DFT results

Calculations on the reaction Zr(C2H5)Cl3* + H* → ZrCl3* + C2H6* on Al-terminated D023-ZrAl3(110) with r2SCAN+rVV10//rev-vdW-DF2 (remark: this method puts whole depositions too far uphill) yield a reaction energy with each species adsorbed separately of 0.39 eV.